compound	symmetry	case	theory	result
M'-yttrium tantalate	-	-	the study of doping limits (r2SCAN, against HSE06's band edges)	n-type pinning energy below the CBM 0.35 eV; p-type doping limit above the VBM 1.18 eV
In2AsSe	P4/mmm	-	r2SCAN meta-GGA	bulk modulus B 67 GPa
Al16Ti16Hf15Sr	P-3m1	spin polarization neglected	r2SCAN meta-GGA	ΔE_f -0.28 eV per atom
Bi6In2Ba5	Pbam	-	r2SCAN+rVV10	ΔE_f -0.93 eV per atom